Compound	Symmetry	Case	Method	Remark	Isotropic ⁹¹Zr hyperfine coupling a [MHz]
monoclinic ZrO2	P2_1/c	(F(O)–N(O)) defect complex, charge -1, spin 1/2, on the O site with 4 Zr at a mean 2.21 Å and the O site with 3 Zr at a mean 2.09 Å, about C1 symmetry, nucleus: Zr with 7 O at 2.08 to 2.26 Å, 3.24 Å from the atom with the most spin	PBEsol on HSE06 geometries	hardly checked against measurements for such a metal; much of the isotropic part may be the PAW potential's error; the isotropic part is numerically unsure by about 3 MHz; the orbital term is left out, and may be large; the isotropic part lacks core polarization	23.7
HfZrO4	Pc	(N(O)–Si(Hf)) defect complex, polar orthorhombic phase, Hf and Zr in alternate (001) planes, charge +2, spin 1/2, on the O site with 2 Hf and 2 Zr at a mean 2.19 Å, about C1 symmetry, nucleus: Zr with 6 O at 2.00 to 2.17 Å and 1 N at 2.39 Å, 2.39 Å from the atom with the most spin	hybrid DFT (HSE06)	the isotropic part is numerically unsure by about 3 MHz; the isotropic part lacks core polarization	4.80